{"compound": "Be₄SeTe₃", "space_group": "No. 115", "system": "at 2 GPa", "method": "mBEEF", "volume [Å³ per atom]": 20.4}